First-principles data

Q: What does DFT-PBEsol give for Sn3Si5 (P1, triclinic)?
A: The lattice constant a is 4.087 Å, the lattice constant b is 7.166 Å and the lattice constant c is 7.209 Å.

Task: estimate the DFT-PBE result for NbCoPb (F-43m).
Answer: mean electron mass 1.38 m_e

Q: What does PET-MAD-S 1.6+D3(BJ) (machine-learned potential) give for BiSbSeTe2 (R3m, rhombohedral)?
A: The elastic constant C44 is 20.74 GPa and the Poisson's ratio (Hill average) is 0.250.

Task: estimate the DFT-PBEsol result for Mn-site Fe (site 1 of 3) in Mn6CuAlC2 (P4/mmm, tetragonal) (1 in 24).
Answer: density of states within about 0.4 eV of the Fermi level 0.893 states/eV per atom, spin polarisation near the Fermi level -14.99 %, net spin moment of the cell 39.8 μB and largest spin moment on one atom 2.247 μB

Q: What does EAM (force field) give for the Co2Ni2Cu (10-11) surface (R-3m, rhombohedral) (8.5 Å film)?
A: The surface energy is 2.06 J/m2.

Q: What does WC give for the α-PbO2-type germanium dioxide (010) surface (Pbcn, orthorhombic) (10.8 Å film)?
A: The ionization energy is 7.63 eV.

Task: estimate the PBE+D3(BJ) result for a two-dimensional structure of Pt2SSeTe2 (P3m1, trigonal) (1 layer).
Answer: energy of formation -0.23 eV/atom

Q: What does DFT-PBEsol give for the TaW3 (110) surface (Fm-3m, cubic) (9.0 Å film)?
A: The density of states within about 0.2 eV of the Fermi level is 0.730 states/eV per atom.

Q: What does rSCAN give for Ti3W2Al11 (P4mm)?
A: The density of states within about 0.4 eV of the Fermi level is 0.362 states/eV per atom.

Q: What does DFT (LDA) give for Bi substituting for Se in WVS3Se (P3m1) (1 in 4)?
A: The largest spin moment on one atom is 0.001 μB.

Q: What does DFT-PBEsol give for ZrTi5N6 (C2/m)?
A: The density of states within about 0.4 eV of the Fermi level is 0.397 states/eV per atom.

Task: estimate the GFN1-xTB (tight binding) result for AlGa5P3As3 (Cm).
Answer: volume 22.9 Å³/atom

Q: What does DFT-PBE give for the GaAlAs2 (11-20) surface (P3m1, trigonal) (6.0 Å film)?
A: The ionization energy is 5.40 eV.

Task: estimate the optB86b-vdW result for a two-dimensional structure of 4H(b)-tantalum diselenide (1 layer).
Answer: work function 4.82 eV

Q: What does DFT-r2SCAN give for InScAl2O6 (P21/c)?
A: The theoretical band gap is 2.79 eV.

Task: estimate the DFT-PBEsol result for RuCo3Si4 (R3, rhombohedral) (remark: doubtful).
Answer: density of states within about 0.4 eV of the Fermi level 0.519 states/eV per atom and spin polarisation near the Fermi level -22.34 %

Task: estimate the DFT-r2SCAN result for a two-dimensional structure of TiSnS4.
Answer: lattice constant a 3.545 Å, lattice constant b 6.255 Å, mean distance to the nearest neighbour 2.476 Å, height between the outermost atoms 2.876 Å and mean distance from Ti to its 6 nearest neighbours 2.462 Å

Q: What does DFT-PBE give for the (010) surface of BaSr4O5 (Immm) (10.4 Å film)?
A: The electron affinity is 1.12 eV.

Q: What does HSEsol give for the B3SbAs2 (010) surface (Imm2, orthorhombic) (10.5 Å film)?
A: The theoretical band gap is 0.67 eV.

Task: estimate the DFT-PBEsol result for Ti-site Nb in Hf3ZrTi2N6 (P-1, triclinic) (1 in 4).
Answer: density of states within about 0.4 eV of the Fermi level 0.353 states/eV per atom

Task: estimate the DFT-PBEsol result for the (100) surface of ScIrSi3 (I4mm) (8.1 Å film).
Answer: surface energy 1.26 J/m2

Task: estimate the DFT-r2SCAN result for a neutral interstitial H atom in WZ aluminum arsenide (36-atom cell) (remark: doubtful).
Answer: net spin moment of the cell 0.368 μB and largest spin moment on one atom 0.029 μB

Q: What does DFT-PBEsol give for the (0001) surface of Pb3Sn (P63/mmc) (14.1 Å film)?
A: The work function is 3.78 eV.

Q: What does DFT-PBEsol give for O-site N in antiperovskite Ca3PbO (1 in 7)?
A: The substitution energy is 3.53 eV.

Q: What does PET-OMAD-S (machine-learned potential) give for Mn3Ir (P63/mmc, hexagonal)?
A: The volume is 11.2 Å³/atom.

Task: estimate the DFT-PBE result for breithauptite (SbNi).
Answer: density of states within about 0.4 eV of the Fermi level 0.521 states/eV per atom

Task: estimate the PET-OMAD-S (machine-learned potential) result for the (110) facet of magnesium oxide (MgO) (7.5 Å film).
Answer: surface energy 2.35 J/m2
When MgO (Fm-3m) is measured, the surface energy is 1.2 J/m² (298 K).

Q: What does DFT (LDA) give for Ta-site W in Li2TaNbS6 (Pmc21, orthorhombic) (1 in 4) (remark: doubtful)?
A: The net spin moment of the cell is 0.111 μB and the largest spin moment on one atom is 0.027 μB.

Q: What does DFT-r2SCAN give for the Ti2Ag (001) surface (I4/mmm, tetragonal) (17.8 Å film)?
A: The theoretical band gap is 0.00 eV.

Task: estimate the SevenNet-l3i5+D3(BJ) (machine-learned potential) result for GaAl4AsP4 (I-4, tetragonal).
Answer: bulk modulus 90 GPa

Task: estimate the DFT (LDA) result for a neutral Cr interstitial in chromium silicon telluride (CrSiTe3) (R-3, rhombohedral) (30-atom cell) (remark: doubtful: the moment doesn't fit the electron count, so bands are partly filled on this k-mesh).
Answer: net spin moment of the cell 23.11 μB and largest spin moment on one atom 3.381 μB

Q: What does DFT-PBE give for CoVP2 (P63/mmc, hexagonal)?
A: The volume is 12.7 Å³/atom.